First-principles data

Q: What does r2SCAN meta-GGA give for rhombohedral CsYTe3O8 (R-3)?
A: The formation energy is -1.8 eV per atom.

Q: What does RPBE give for cubic BaSnO3 (Pm-3m) (remark: of the electrons alone, at long wavelengths)?
A: The refractive index is 2.35 and the birefringence is 0.000.
When it is measured, the refractive index is 1.92 (cubic perovskite, single crystal, at 1800 nm).